Calculated properties

| crystal | space group | case | method | DMFT bandgap Eg in the PM phase [eV] | maximum persistent local magnetic moment along one axis in the paramagnetic state (DMFT) [μ_B] | largest DMFT instantaneous local moment m_inst along the spin quantisation axis [μ_B] |
|---|---|---|---|---|---|---|
| Fe3Cr8S16 | P-4m2 | double counting: fixed, kelvin: 300 | PBEsol+DMFT at 300 K with a fixed double counting, paramagnetic | 0.0 | 3.1 | 3.26 |